Calculated properties

Crystal, System, Functional, Remark, Result
monoclinic ZrO₂(1̄11) with a bridging hydroxyl coverage of 4.5 OH/nm², "reaction O-H* + O-Hf(C5H5)(NMe2)2* → (O)2Hf(C5H5)(NMe2)* + HNMe2 (later ligand exchange; following O-H* + HfCp(NMe2)3 → O-Hf(C5H5)(NMe2)2* + HNMe2; the grafted Hf is bonded to two O of the surface), slab model with a 1.33 nm² lateral cell", transition-state theory on HSE06-D3(BJ)//r²SCAN+rVV10, r2SCAN+rVV10 missed its lab check on barriers, log10 of the rate constant of crossing the barrier in s⁻¹ (100 °C) 7.6; log10 of the rate constant of crossing the barrier in s⁻¹ (200 °C) 8.6; log10 of the rate constant of crossing the barrier in s⁻¹ (300 °C) 9.2; log10 of the rate constant of crossing the barrier in s⁻¹ (400 °C) 9.6
"Si(001)-(2×1):H surface with SB steps of the nonrebonded type, bare only at the reaction site", "reaction NH3(g) → NH2* + H* (dissociative adsorption) at two neighbouring atoms of a step's edge (bare Si and bare Si), slab model with a 4.73 nm² lateral cell", transition-state theory on HSE06-D3(BJ)//r²SCAN+rVV10, r2SCAN+rVV10 missed its lab check on barriers; a spin crossing wasn't calculated, "log10 of the rate constant of crossing the barrier in s⁻¹ (from the adsorbed state, 400 °C) 9.7; log10 of the rate constant of crossing the barrier in s⁻¹ (from the adsorbed state, 600 °C) 10.4; log10 of the rate constant of crossing the barrier in s⁻¹ (from the adsorbed state, 800 °C) 10.9; log10 of the rate constant of crossing the barrier in s⁻¹ (from the adsorbed state, 1000 °C) 11.2"
"H-covered Si(001)-2×1, with one C atom just under the site", "reaction H* + H* → H2(g) (recombinative desorption) at the two atoms of one dimer (Si-H and Si-H), 2.36 nm² cell", transition-state theory on RPBE//r²SCAN+rVV10, r2SCAN+rVV10 missed its lab check on barriers, log10 of the rate constant of crossing the barrier in s⁻¹ (400 °C) -4.8; log10 of the rate constant of crossing the barrier in s⁻¹ (600 °C) -0.6; log10 of the rate constant of crossing the barrier in s⁻¹ (800 °C) 2.0; log10 of the rate constant of crossing the barrier in s⁻¹ (1000 °C) 3.8
Ir(111) with 1.0 Br/nm² on the terrace, "etch step *Ir + *Br → IrBr(g) (the Ir is an adatom, and takes Br from the terrace), periodic surface cell, 1.02 nm² in area", transition-state theory on RPBE//r²SCAN+rVV10, not checked against measurements; its electronic state is in doubt; the products lie above the transition state, log10 of the rate constant of crossing the barrier in s⁻¹ (25 °C) 11.6; log10 of the rate constant of crossing the barrier in s⁻¹ (250 °C) 12.0; log10 of the rate constant of crossing the barrier in s⁻¹ (600 °C) 12.3
"H-covered GaN(0001), strained by −1.5% in its plane", "reaction H* + H* → H2(g) (recombinative desorption) at two neighbouring top atoms (Ga-H and Ga-H), H adatoms at 0.75 per surface atom, 1.02 nm² cell", transition-state theory on HSE06-D3(BJ)//r²SCAN+rVV10, r2SCAN+rVV10 missed its lab check on barriers, log10 of the rate constant of crossing the barrier in s⁻¹ (700 °C) 0.4; log10 of the rate constant of crossing the barrier in s⁻¹ (900 °C) 2.9; log10 of the rate constant of crossing the barrier in s⁻¹ (1100 °C) 4.6
"silanol-terminated SiO₂(101) in the α-cristobalite structure, αOH = 4.9 OH/nm² (single silanols only)", "reaction O-H* + SiPh(OMe)3 → O-Si(OMe)3* + C6H6 (first ligand exchange), slab model with a 1.63 nm² lateral cell", transition-state theory on rev-vdW-DF2//r²SCAN+rVV10, r2SCAN+rVV10 missed its lab check on barriers, "log10 of the rate constant of crossing the barrier in s⁻¹ (from the adsorbed state, 100 °C) -7.2; log10 of the rate constant of crossing the barrier in s⁻¹ (from the adsorbed state, 200 °C) -3.0; log10 of the rate constant of crossing the barrier in s⁻¹ (from the adsorbed state, 300 °C) -0.3; log10 of the rate constant of crossing the barrier in s⁻¹ (from the adsorbed state, 400 °C) 1.7"
"fluorinated α-Al₂O₃(0001), θ(F) = 10.2 nm⁻²", "ligand transfer F* + AlCl(CH3)2 → CH3* + AlFCl(CH3), which hands CH3 to a top Al atom (originally bonded to 2 O and 2 F), periodic surface cell, 1.37 nm² in area", transition-state theory on RPBE//r²SCAN+rVV10, r2SCAN+rVV10 missed its lab check on barriers; a higher saddle may lie on the way; the products lie above the transition state; the starting site has a lower form, "log10 of the rate constant of crossing the barrier in s⁻¹ (from the adsorbed state, 150 °C) 4.0; log10 of the rate constant of crossing the barrier in s⁻¹ (from the adsorbed state, 250 °C) 5.6; log10 of the rate constant of crossing the barrier in s⁻¹ (from the adsorbed state, 350 °C) 6.7"
AlN(101̄0) surface terminated by one NH₂ per top-layer Al and one H per top-layer N, "reaction N-H* + SiH2Cl2 → N-SiH2Cl* + HCl (first ligand exchange), slab model with a 0.93 nm² lateral cell", transition-state theory on HSE06-D3(BJ)//r²SCAN+rVV10, r2SCAN+rVV10 missed its lab check on barriers; a barrierless path may exist; a higher saddle may lie on the way; the saddle may be that of another motion, "log10 of the rate constant of crossing the barrier in s⁻¹ (from the adsorbed state, 400 °C) 3.4"
β-Si₃N₄(0001) surface with 6.0 NH₂/nm² and 6.0 NH/nm², "reaction N-HfCl(NH2)2* + NH3 → N-Hf(NH2)3* + HCl (co-reactant's ligand exchange; following N-H* + HfCl4 → N-HfCl3* + HCl and then N-HfCl3* + NH3 → N-HfCl2(NH2)* + HCl and then N-HfCl2(NH2)* + NH3 → N-HfCl(NH2)2* + HCl; the grafted Hf is bonded to one N and three NH2 of the surface), slab model with a 1.50 nm² lateral cell", transition-state theory on ωB97M-V//r²SCAN+rVV10, r2SCAN+rVV10 missed its lab check on barriers; the products lie above the transition state, "log10 of the rate constant of crossing the barrier in s⁻¹ (from the adsorbed state, 300 °C) 4.5; log10 of the rate constant of crossing the barrier in s⁻¹ (from the adsorbed state, 400 °C) 5.6"
"H-passivated Si(001)-2×1, except at the reaction site, with a single P atom in the closest non-bonded top-layer site of the same type", "reaction Si2H6(g) → SiH3* + SiH3* (dissociative adsorption) at the two atoms of one dimer (bare Si and bare Si), no hydrogen adsorbed on phosphorus, 2.36 nm^2 supercell", transition-state theory on rev-vdW-DF2//r²SCAN+rVV10, r2SCAN+rVV10 missed its lab check on barriers, "log10 of the rate constant of crossing the barrier in s⁻¹ (from the adsorbed state, 800 °C) 10.5; log10 of the rate constant of crossing the barrier in s⁻¹ (from the adsorbed state, 1000 °C) 10.8"
monoclinic HfO₂(1̄11) ALD starting surface with 2.3 terminal hydroxyls and 2.3 bridging hydroxyls (OH) per nm², "reaction O-Hf(NMe2)3* → O-HfH(NMe2)2* + MeN=CH2 (β-hydride elimination; following O-H* + Hf(NMe2)4 → O-Hf(NMe2)3* + HNMe2; the grafted Hf is bonded to two O of the surface), slab model with a 1.31 nm² lateral cell", transition-state theory on r²SCAN+rVV10, not checked against measurements; the products lie above the transition state; the saddle may be that of another motion, log10 of the rate constant of crossing the barrier in s⁻¹ (100 °C) -12.4; log10 of the rate constant of crossing the barrier in s⁻¹ (200 °C) -7.1; log10 of the rate constant of crossing the barrier in s⁻¹ (300 °C) -3.7; log10 of the rate constant of crossing the barrier in s⁻¹ (400 °C) -1.3
amorphous InGaZnO4 with 6.9 OH per nm², "reaction O-SiH2(NEt2)* + H2O → O-SiH2(OH)* + HNEt2 (co-reactant's ligand exchange; following O-H* + SiH2(NEt2)2 → O-SiH2(NEt2)* + HNEt2; the grafted Si is bonded to one O of the surface), 1.16 nm² cell", transition-state theory on RPBE//r²SCAN+rVV10, r2SCAN+rVV10 missed its lab check on barriers; a lower path may exist; one patch of a glass that a learned potential made, "log10 of the rate constant of crossing the barrier in s⁻¹ (from the adsorbed state, 300 °C) 4.9; log10 of the rate constant of crossing the barrier in s⁻¹ (from the adsorbed state, 400 °C) 5.9"